We ran r2SCAN on amorphous B50N45Si5 at 3.477 g/cm³ (remark: a learned potential made the glass) and found that its static dielectric constant is 11.4.
When amorphous Ge0.5Si0.11Se0.39 is calculated with r2SCAN (remark: a learned potential made the glass), the static dielectric constant is 16.0.
When amorphous SiZrYOxNy (Si:Zr:Y = 77:14:9, O:N = 53:47) is calculated with r²SCAN+rVV10 (remark: a learned potential made the glass), the mass density is 3.381 g cm⁻³, the Young modulus is 144 GPa, the average cation coordination is 4.49, the mean bond distance is 1.870 Å and the per-atom formation energy is -2.17 eV/atom.
When amorphous Ge19Se45Te36 is calculated with r²SCAN with HSE06's shift (remark: a learned potential made the glass), the n at 1550 nm is 3.140.
We ran r²SCAN with HSE06's shift on amorphous Ag–Ge–Te–Se (10 at.% Ag, 20 at.% Ge, 40 at.% Te and 30 at.% Se) (remark: a learned potential made the glass; this method failed a lab check: Tauc gap, between like materials) and found that its computed optical band gap (Tauc) is 0.770 eV.
We ran r²SCAN with HSE06's shift on amorphous As0.2Sb0.41Te0.39 (remark: a learned potential made the glass) and found that its n at 1550 nm is 5.404.
We ran r²SCAN with HSE06's shift on amorphous SiBOxNy (Si:B = 80:20, O:N = 70:30) (remark: a learned potential made the glass) and found that its computed optical band gap (Tauc) is 5.09 eV and its n at 633 nm is 1.613.
When amorphous Ge0.1Sb0.07Te0.7S0.13 is calculated with r²SCAN with HSE06's shift (remark: a learned potential made the glass), the n at 1550 nm is 4.388.
We ran r2SCAN on amorphous Al0.405Y0.26Si0.185Sc0.15O1.593 (remark: a learned potential made the glass) and found that its ΔE_form is -3.35 eV/atom.
When amorphous Fe0.43Co0.17Cr0.1B0.3 is calculated with r2SCAN (remark: a learned potential made the glass), the mass density is 7.201 g cm⁻³, the average coordination number Z is 12.0, the mean bond distance is 2.409 Å and the per-atom formation energy is 0.0190 eV/atom.
When amorphous Ge0.28As0.22Sb0.2Te0.3 is calculated with r²SCAN with HSE06's shift (remark: a learned potential made the glass), the n at 1550 nm is 5.193.
We ran r2SCAN on amorphous Si0.16C0.3O0.1H0.44 (density 2.336 g/cm³) (remark: a learned potential made the glass) and found that its static dielectric constant is 5.62.
When amorphous Zn58In23W19 oxide is calculated with r²SCAN+rVV10 (remark: a learned potential made the glass), the mass density is 6.313 g cm⁻³, the Young modulus is 83.2 GPa, the average cation coordination is 4.79, the mean bond distance is 2.010 Å and the per-atom formation energy is -1.82 eV/atom.
When amorphous C-B-H (32 at.% B and 5 at.% H, balance C, density 2.732 g/cm³) is calculated with r²SCAN+rVV10 (remark: a learned potential made the glass), the Young modulus is 434 GPa, the average coordination number Z is 3.89, the mean bond distance is 1.578 Å, the per-atom formation energy is 0.456 eV/atom and the P is 11 GPa.
When amorphous Ge44Se56 is calculated with r²SCAN with HSE06's shift (remark: a learned potential made the glass; this method failed a lab check: Tauc gap, between like materials), the computed optical band gap (Tauc) is 1.14 eV.
We ran r²SCAN+rVV10 on amorphous SiLaZrOxNy (Si:La:Zr = 50:35:15, O:N = 92:8) (remark: a learned potential made the glass) and found that its mass density is 4.506 g cm⁻³, its Young modulus is 85.1 GPa, its average cation coordination is 5.51, its mean bond distance is 2.147 Å and its per-atom formation energy is -3.21 eV/atom.
We ran r²SCAN+rVV10 on amorphous Sb0.28Te0.2Se0.52 (remark: a learned potential made the glass) and found that its mass density is 5.340 g cm⁻³, its Young modulus is 19.9 GPa, its mean bond distance is 2.678 Å and its per-atom formation energy is -0.0897 eV/atom.
When amorphous Hf46Ta38Si16 oxide is calculated with r²SCAN with HSE06's shift (remark: a learned potential made the glass), the computed optical band gap (Tauc) is 4.89 eV and the n at 633 nm is 2.000.
When melt-quenched amorphous (TiO2)0.667(SiO2)0.258(Ta2O5)0.075 is calculated with r²SCAN with HSE06's shift (remark: a learned potential made the glass), the computed optical band gap (Tauc) is 4.26 eV and the n at 633 nm is 2.111.
We ran r2SCAN on amorphous P0.05Se0.1S0.85 (remark: a learned potential made the glass) and found that its static dielectric constant is 5.15.
When amorphous Fe0.72Cr0.06B0.22 is calculated with r2SCAN (remark: a learned potential made the glass), the mass density is 7.229 g cm⁻³, the average coordination number Z is 12.2, the mean bond distance is 2.469 Å and the per-atom formation energy is 0.0543 eV/atom.
When amorphous Sb0.16Te0.34Se0.5 is calculated with r²SCAN+rVV10 (remark: a learned potential made the glass), the mass density is 5.251 g cm⁻³, the Young modulus is 16.9 GPa, the mean bond distance is 2.651 Å and the per-atom formation energy is -0.00237 eV/atom.
We ran r2SCAN on amorphous La0.6Hf0.4O1.7 (remark: a learned potential made the glass) and found that its static dielectric constant is 23.0.
We ran r2SCAN on amorphous In0.79Ga0.16Hf0.05O1.525 (remark: a learned potential made the glass) and found that its static dielectric constant is 15.7.
When amorphous Ge0.27Si0.22Sb0.12Se0.39 is calculated with r²SCAN with HSE06's shift (remark: a learned potential made the glass), the n at 1550 nm is 3.555.
When amorphous Ge0.33Si0.17Te0.2Se0.3 is calculated with r²SCAN with HSE06's shift (remark: a learned potential made the glass), the n at 1550 nm is 3.373.
When amorphous SiBCaOxNy (Si:B:Ca = 71:21:8, O:N = 80:20) is calculated with r²SCAN with HSE06's shift (remark: a learned potential made the glass), the computed optical band gap (Tauc) is 5.64 eV and the n at 633 nm is 1.578.
When amorphous Zr53Pb24Ti23 oxide is calculated with r2SCAN (remark: a learned potential made the glass), the static dielectric constant is 23.3.
We ran r2SCAN on amorphous Si0.95P0.05O2.025 (remark: a learned potential made the glass) and found that its static dielectric constant is 3.82.
We ran r²SCAN+rVV10 on amorphous SiMgOxNy (Si:Mg = 86:14, O:N = 75:25) (remark: a learned potential made the glass) and found that its mass density is 2.656 g cm⁻³, its Young modulus is 116 GPa, its average cation coordination is 4.07, its mean bond distance is 1.726 Å and its per-atom formation energy is -2.42 eV/atom.
When amorphous Hf0.51Ti0.49O2 is calculated with r²SCAN with HSE06's shift (remark: a learned potential made the glass), the computed optical band gap (Tauc) is 4.17 eV and the n at 633 nm is 2.278.
We ran r²SCAN with HSE06's shift on amorphous Si0.5B0.22Li0.18Al0.1O1.57 (remark: a learned potential made the glass) and found that its computed optical band gap (Tauc) is 7.32 eV and its n at 633 nm is 1.491.